DFT results

Formula & Case & Theory & Remark & E$_{b}$ (positive if bound) vs. interstitial F 5.1 Å into amorphous Al$_{2}$O$_{3}$, E$_{F}$ at the conduction band minimum of amorphous Al$_{2}$O$_{3}$ [eV] \\
\hline
O-deficient site (V_O) with added F close to the a-Al$_{2}$O$_{3}$/a-SiO$_{2}$ interface & depth in a-Al$_{2}$O$_{3}$ = 0.5 Å, relative to interface 2 & HSE06 & one site in one model; not checked against measurements & -0.48 \\